First-principles data

rev-vdW-DF2 run on BH2 adsorbed on Ru(0001) precovered with 6.9 Cl per nm², 1.02 nm² cell finished: q_ads (Bader) = -0.08 e, Δφ on adsorption = -0.09 eV, highest-frequency harmonic mode of the adsorbate = 2541 cm^-1
rev-vdW-DF2 run on CH3 adsorbate on Ir(111) predosed with 1.9 hfac per square nanometre, 1.61 nm² cell, hfac: hexafluoroacetylacetonate finished: q_ads (Bader) = -0.05 e, Δφ on adsorption = -0.12 eV, highest-frequency harmonic mode of the adsorbate = 3047 cm^-1
rev-vdW-DF2 run on NH2NH on acac-precovered Rh(211) (1.7 acac/nm²), 1.78 nm² cell, acac: acetylacetonate finished: q_ads (Bader) = -0.13 e, Δφ on adsorption = -0.27 eV, highest-frequency harmonic mode of the adsorbate = 3349 cm^-1
rev-vdW-DF2 run on MoOCl4 adsorbed on Al-precovered Mo(110) with 14.3 Al atoms per nm², surface cell area 1.12 nm² (remark: it may split as it lands) finished: q_ads (Bader) = -3.05 e, Δφ on adsorption = 0.68 eV, highest-frequency harmonic mode of the adsorbate = 502 cm^-1
rev-vdW-DF2 run on adsorbed AlH(CH3) on RhAl(110) (mixed Al/Rh termination, 15.8 Rh/nm² preadsorbed), surface cell area 1.01 nm² (remark: a bond is so stretched that an adsorbate may be little more than its pieces; a pose with a barely broken bond is lower; an adsorbed state may be short-lived) finished: q_ads (Bader) = 1.13 e, Δφ on adsorption = -0.35 eV, highest-frequency harmonic mode of the adsorbate = 3027 cm^-1
r²SCAN+rVV10 run on aniline adsorbed on zinc-blende ZnS(110), with one H2S for each top Zn, a third of them split into SH and H, 0.82 intact molecules per nm² (remark: at best metastable, as a reacted form is lower in r2SCAN+rVV10) finished: adsorbate net charge from Bader analysis = 0.01 e, vacuum-level change caused by the adsorbate = 0.11 eV
r²SCAN+rVV10 run on HNMe2 adsorbed on hydroxylated α-Al2O3(1-102), with 4.1 terminal OH and 4.1 bridging OH per nm², 0.82 intact molecules per nm² finished: adsorbate net charge from Bader analysis = -0.01 e, vacuum-level change caused by the adsorbate = -0.40 eV
rev-vdW-DF2 run on OH adsorbed on Al/Cu-terminated θ-CuAl2(101) finished: q_ads (Bader) = -0.81 e, work function change upon adsorption at one adsorbate per 1.41 nm² = -0.21 eV, highest-frequency harmonic mode of the adsorbate = 3692 cm^-1
rev-vdW-DF2 run on SiH3Cl adsorbed on Ni/Si-terminated NiSi(111) precovered with 1.9 (EtCp) per nm², 1.54 nm² cell (remark: an adsorbed state may be short-lived) finished: q_ads (Bader) = -0.20 e, Δφ on adsorption = 0.23 eV, highest-frequency harmonic mode of the adsorbate = 2106 cm^-1
rev-vdW-DF2 run on COH adsorbed on Al/Cu-terminated η2-CuAl(001) (axes b < c < a) finished: q_ads (Bader) = -1.78 e, work function change upon adsorption at one adsorbate per 1.23 nm² = -0.11 eV, highest-frequency harmonic mode of the adsorbate = 3556 cm^-1
rev-vdW-DF2 run on adsorbed SiHCl2 on the Si-terminated (111) surface of C54-phase TiSi2 at a CH3 precoverage of 10.3 nm⁻², surface cell area 1.36 nm² (remark: the surface itself rearranges; includes a transfer of charge that depends on the cell, and is probably overstated; the layer has a lower arrangement that the search missed; may include a further rebuilding of the surface) finished: q_ads (Bader) = -0.48 e, Δφ on adsorption = 1.31 eV, highest-frequency harmonic mode of the adsorbate = 2001 cm^-1
r²SCAN+rVV10 run on adsorbed MeCpPtMe3 on an adsorbate-free Al(111) surface, 0.91 intact molecules per nm² (remark: at best metastable, as a reacted form is lower in r2SCAN+rVV10; some Bader basins are ill defined) finished: adsorbate net charge from Bader analysis = -0.03 e
rev-vdW-DF2 run on Ni(CH3N(CH2)CH2CH2N(CH3)CH3)Cl2 adsorbed on Al-terminated Ni2Al3(10-11) finished: q_ads (Bader) = -3.49 e, work function change upon adsorption at one adsorbate per 1.93 nm² = -0.43 eV, highest-frequency harmonic mode of the adsorbate = 3057 cm^-1